DFT results

ordered Mg0.5Zn0.5O (P3m1) | r2SCAN with independent particles and HSE06's gap, at long wavelengths | Δn(ω→0) in the IPA: 0.001 | independent-particle refractive index in the long-wavelength limit: 1.77
Cd3Te2S(11-20) (P3m1) | r2SCAN+rVV10 | ionisation energy: 5.65 eV
Zr8C4N3 (P4332) | r2SCAN+rVV10 | photon-energy span of the hyperbolic band: 0.00 eV | chroma C*: 17 | perceptual lightness L*: 71 | red–green coordinate a*: 15 | b*: 7 | minimum plasma energy over polarizations: 2.61 eV
orthorhombic SiAs2 (Pbam) | HSE06 hybrid DFT | computed band gap: 1.54 eV